Computed values

When a sheet of TaW2S6 is calculated with PBEsol (remark: doubtful: the cell and its end members may not have kept one structure), the mixing energy relative to isostructural WS2 and TaS2 sheets is 13.22 meV per atom.